With DFT (PBEsol), we obtain for MgPtCuIn intermetallic [#216] a lowest optical phonon at the zone centre (negative if imaginary) of 87.70 cm⁻¹.